| formula | space group | system | functional | remark | result |
|---|---|---|---|---|---|
| beta-Ga₂O₃ | C2/m | vacancy–vacancy complex (VO–VO), charge +1, spin 1/2, on the O site with 3 Ga at a mean 1.91 Å and the O site with 3 Ga at a mean 1.87 Å, about C1 symmetry, nucleus: Ga with 5 O at 1.91 to 2.04 Å, 3.34 Å from the atom with the most spin | r2SCAN on HSE06 geometries | this charge is never the stable one; the isotropic part lacks core polarization; in a test radical the isotropic part was over 25% off the all-electron value | isotropic hyperfine parameter a(⁶⁹Ga) 260 MHz; dipolar hyperfine coupling T(⁶⁹Ga) (A∥ = A_iso + 2T) 13.7 MHz |
| Si-O bond-breaking step in wet etching of Hf silicate by aqueous HF₂⁻ (cluster model SiF₃-OHf(OH)₃) | - | 3 additional explicit water molecules, 1 M etchant, associative mechanism | ωB97M-V/SMD//B3LYP-D4 | this method missed its lab check; includes the metal's uptake of water; the metal may hold too few waters; forms with a further bridge, which can be much lower, were left out | G_rel of the 3rd intermediate (adduct, T = 25 °C, zero at isolated reactants) -99.4 kJ mol⁻¹; ΔG(TS4) vs. separated reactants (Si–O cleavage, 25 °C) -43.6 kJ mol⁻¹; Gibbs free energy change from the separated reactants to the product complex at 25 °C -88.9 kJ mol⁻¹ |
| dissociation of adsorbed Al(CH₃O)I into adsorbed AlI and CH₃O on the Al-terminated (110) surface of D0₂₃ ZrAl₃ | - | - | rev-vdW-DF2 | this method puts whole depositions too far uphill | reaction energy with each species adsorbed separately 0.30 eV |
| polar orthorhombic HfO₂ | Pca2₁ | aluminum–tantalum complex (AlHf–TaHf), most favourable atomic arrangement for each defect charge | hybrid DFT (HSE06) | not checked against measurements | relaxation volume in charge state +1 with the Fermi level at the valence band maximum -5.7 Å3; relaxation volume in charge state +1 with the Fermi level at the conduction band minimum -4.3 Å3 |
| gas-phase abstraction from Ti(CH₃)Cl₃ by atomic oxygen to form Ti(CH₂)Cl₃ and OH | - | - | r2SCAN-D4//ωB97X-D3(BJ) | the same calculation in ωB97M-V missed its lab check on transition metals' reaction enthalpies | ΔH of reaction at 298 K -36.9 kJ mol⁻¹ |
| bare Si₀.₅Ge₀.₅(100) in the p(2×2) buckled-dimer reconstruction | - | etch step (*Ge)(*GeF)(*Si)SiF → (*Ge)(*Si)SiF2 + *Ge (F moving from its neighbour; once the site has reacted with 1 F2), computational cell spanning 1.22 nm² in the surface plane | rev-vdW-DF2//r2SCAN+rVV10 | not checked against measurements; one random arrangement of the alloy | reaction energy -0.02 eV |
| diamond cubic Si | Fd3̄m | bismuth–nitrogen complex (Bi_Si–Nᵢ), charge +1, spin 1/2, about Cs symmetry, nucleus: Si with 4 Si at 2.34 to 2.36 Å, 3.73 Å from the atom with the most spin, mean of 2 alike | DD-PBE0 on HSE06 geometries | sensitive to the k-mesh | net spin within the atom's Voronoi cell 0.026 electrons |
| second intermediate in the aqueous cleavage of the Si-N bond of Si(NHSiH3)(OH)2-NHSiH3 (a cluster model of silicon nitride) by F⁻ with NH4⁺ | - | 3 further explicit waters, etchant at 1 mol/L, its parts already together, associative path; at this point: adduct | B3LYP-D4/C-PCM | - | Si–N(leaving group) distance 2.005 Å; Si–F distance to the incoming group 1.719 Å; angle between the newly bound group and the leaving group at the reaction center 178 deg |
| gas-phase ligand exchange NbH3Cp2 + AlCl3 → NbH2Cp2Cl + AlHCl2 | - | - | ωB97X-D3(BJ) | - | entropy change of the reaction at 298 K and 1 bar 10.9 J/(mol K); zero-point energy correction to the reaction enthalpy -1.1 kJ mol⁻¹ |
| ordered Hf₀.₅Zr₀.₅O₂ | Pc | nitrogen–yttrium complex (NO–YZr), polar orthorhombic phase, Hf and Zr in alternate (001) planes, charge +3, spin 1/2, on the O site with 1 Hf and 2 Zr at a mean 2.11 Å, about C1 symmetry, nucleus: Y with 7 O at 2.09 to 2.77 Å and 1 N at 2.35 Å, part of the defect, 2.35 Å from the atom with the most spin | r2SCAN on HSE06 geometries | the isotropic part lacks core polarization | A_iso(⁸⁹Y) -4.13 MHz; Y-89 axial HFCC b (A∥ = a_iso + 2b) -3.11 MHz |
| a Ga vacancy with added H near the interface of Al2SiO5 on GaN(0001) | - | 3.5 Å into the GaN from interface 1, the Ga face, (0001), of GaN against Al2SiO5 | HISS | one site in one model; not checked against measurements | E_bind of H (isolated-atom reference, positive = stable against loss of the atom), same charge 0 with and without the atom 4.88 eV; E_bind of H (isolated-atom reference, positive = stable against loss of the atom), same charge -1 with and without the atom 5.11 eV; E_bind of H (isolated-atom reference, positive = stable against loss of the atom), same charge -2 with and without the atom 5.09 eV; binding energy relative to an isolated H atom with the Fermi level at the conduction band minimum of GaN (positive = bound) 3.94 eV |
| amorphous In-Ga-Zn oxide (In:Ga:Zn = 3:2:1) | - | O atom (bonded to 1 In, 1 Ga and 2 Zn; 3.29 Å from the defect) at an O vacancy holding one H (charge +1; as H on metal; the missing O was bonded to 2 In, 1 Ga and 1 Zn; nearest metals Ga at 1.9 Å, Zn at 2.1 Å, In at 2.3 Å, In at 2.7 Å and In at 3.2 Å) | HSE06 on r2SCAN geometries | such values missed their lab check; a learned potential made the glass | C_Q(¹⁷O) 2.14 MHz |